First-principles data

La4Ga2O9 [P21/c], ion: O, by: vacancy, directions: 3
functional: r2SCAN (on a learned potential's structures, which DFT didn't relax again where its forces were small, with any size correction from that potential's own relaxations)
remark: here with no correction for the supercell's size
activation barrier for oxygen vacancy migration in three dimensions: 1.23 eV